{"formula": "AbC AcB-stacked antiparallel bilayer HfSe2", "case": "anions in capital letters, lowest plane first, gate-doped equally from both sides, carrier distribution at 300 K, atoms not allowed to move", "xc": "rev-vdW-DF2", "remark": "not checked against measurements", "fraction of carriers in layer 1 from the bottom at an electron density of 0.3×10¹³ cm⁻²": 0.15, "fraction of carriers in layer 2 from the bottom at an electron density of 0.3×10¹³ cm⁻²": 0.85, "fraction of carriers in layer 1 from the bottom at an electron density of 1×10¹³ cm⁻²": 0.27, "fraction of carriers in layer 2 from the bottom at an electron density of 1×10¹³ cm⁻²": 0.73, "fraction of carriers in layer 1 from the bottom at an electron density of 3×10¹³ cm⁻²": 0.40, "fraction of carriers in layer 2 from the bottom at an electron density of 3×10¹³ cm⁻²": 0.60}
{"formula": "bilayer GaSe (parallel, AbbA BccB stacking)", "case": "anions in capital letters, lowest plane first, gate-doped equally from both sides, carrier distribution at 300 K, atoms not allowed to move", "xc": "r2SCAN+rVV10", "remark": "not checked against measurements", "fraction of carriers in layer 1 from the bottom at an electron density of 0.3×10¹³ cm⁻²": 0.52, "fraction of carriers in layer 2 from the bottom at an electron density of 0.3×10¹³ cm⁻²": 0.48, "fraction of carriers in layer 1 from the bottom at an electron density of 1×10¹³ cm⁻²": 0.52, "fraction of carriers in layer 2 from the bottom at an electron density of 1×10¹³ cm⁻²": 0.48, "fraction of carriers in layer 1 from the bottom at an electron density of 3×10¹³ cm⁻²": 0.51, "fraction of carriers in layer 2 from the bottom at an electron density of 3×10¹³ cm⁻²": 0.49}